Simulation summary

Task: estimate the rev-vdW-DF2 result for MoTa3S7Se (P3m1) (remark: doubtful: it includes the strain energy of another functional's geometry).
Answer: formation enthalpy -1.11 eV/atom

Q: What does PET-OMat-S (machine-learned potential) give for TiTaAl2 (P4/mmm)?
A: The stiffness matrix element C44 is 113.5 GPa, the Poisson's ratio (Hill) is 0.273, the longitudinal wave speed cL in a polycrystal is 5.574 km/s, the polycrystalline transverse sound velocity is 3.114 km/s and the Debye temperature derived from elastic moduli is 405.3 K.

Task: estimate the DFT-PBEsol result for CrB-type zirconium monosilicide.
Answer: density of states within about 0.2 eV of the Fermi energy 0.282 states/eV per atom, avg. Fermi velocity vF 4.993 10⁵ m/s, VRH shear modulus G 97.35 GPa, E_VRH 240.7 GPa, total energy with respect to the Pnma structure -0.04 meV per atom and Poisson's ratio (Hill) 0.236

Q: What does DFT-r2SCAN give for Pb2LuAsO6 (P4/mmm) (at 5 GPa)?
A: The average volume per atom is 13.1 A^3/atom.